First-principles data

| Compound | Space group | System | Theory | Remark | Result |
|---|---|---|---|---|---|
| MgZr2Au3 | P4/mmm | - | HSE | - | D(E) averaged from about 0.2 eV below to about 0.2 eV above E$_{F}$ 0.587 states/eV per atom |
| Nb2 Re1 S8 Ta1 | Imm2, No. 44 | - | r²SCAN | - | D(E) averaged from about 0.4 eV below to about 0.4 eV above E$_{F}$ 0.378 states/eV per atom |
| Pb4S2SeTe | P-1 | neutral Pb vacancy (next to 3 S and 3 Se), 32-atom cell, from the pure elements | GGA-PBEsol | - | ΔE$_{f}$ 2.23 eV |
| Cu3 Nb2 O8 | P$\bar{1}$, No. 2 | Ba dopant on a Nb site, 1 in every 4 substituted | r²SCAN | not the ground state | maximum spin magnetic moment on a single atom 0.710 μB |